DFT results

Sr3Mg2Au3Sn in Amm2 was studied in r2SCAN, where its resistivity times mean free path along worst axis equals 48.5 ×10⁻¹⁶ Ω m².